a bilayer of SnSSe (S-Sn-Se from the bottom) on SnSe2 in AbC AcB stacking, sites lettered from the bottom, anions in capitals, strained to a common lattice by optB86b-vdW (remark: not checked against measurements) → electrostatic potential step (vacuum above minus below) 237.4 mV, interlayer shear mode of rigid layers 17.7 cm-1, interlayer breathing mode of rigid layers 28.6 cm-1
two-layer ZrSSe on HfSe2 heterostructure in the AbC AcB stacking, with S-Zr-Se sequence from the bottom in the top layer, stacking notation starts at the bottom, capitals mark anions, common in-plane lattice imposed on the layers by rev-vdW-DF2 (remark: not checked against measurements) → electrostatic potential step (vacuum above minus below) -9.7 mV, interlayer shear mode of rigid layers 12.8 cm-1, interlayer breathing mode of rigid layers 30.7 cm-1
a bilayer of GaSe-type GaInSe2 (Se-Ga-In-Se from the bottom) in AbbA AccA stacking, sites lettered from the bottom, anions in capitals by optB86b-vdW (remark: not checked against measurements) → electrostatic potential step (vacuum above minus below) -356.8 mV
monolayer ZrSSe on monolayer PtSe2, Se-Zr-S from the bottom, in AbC BcA stacking, stacking notation starts at the bottom, capitals mark anions, common in-plane lattice imposed on the layers by rev-vdW-DF2 (remark: not checked against measurements) → electrostatic potential step (vacuum above minus below) 12.4 mV, interlayer shear mode of rigid layers 12.2 cm-1, interlayer breathing mode of rigid layers 30.4 cm-1